According to HISS, interstitial hydrogen in amorphous indium gallium zinc oxide (In:Ga:Zn = 5:1:3) (168-atom sample no. 5, Fermi level at the conduction band minimum, against ½H2) (remark: a learned potential made the glass; not checked against measurements; includes a lasting rearrangement of the glass) has a minimum E_form over sites (q = -1, hydroxyl next to 2 trapped electrons) of 0.07 eV.